Calculated properties

Ga7Te10 (#155), Au atom occupying a Te lattice site (site 2 of 5), 1-in-20 replacement by MACE-MPA-0 (machine-learned potential) → substitution energy 0.81 eV
InGaSTe (P-3m1) by rVV10 (remark: without LO-TO splitting) → top optical phonon 247 cm⁻¹
MoPd12 (#204), (001) slab, 3.7 Å thick layer by r²SCAN → work function 4.67 eV
ordered ScOCl0.5Br0.5 (#25), sheet, 3 layers thick by HISS (remark: doubtful) → ionization potential 8.69 eV
CdSiN2 (#33), (010) slab, 6.7 Å thick layer by HSE06 → calculated band gap 2.59 eV
V2MoPd (#123), (110) slab, 10.8 Å thick layer by PBEsol → work function 4.67 eV
BaCaLa (P4/nmm) by PET-OMat-S (machine-learned potential) (remark: without LO-TO splitting) → top optical phonon 136 cm⁻¹
YRuO3 (#62), (001) slab, 10.2 Å thick layer by HSE06 (remark: doubtful: a missing or small moment may come from starting with too little spin, or none) → ionization potential 4.47 eV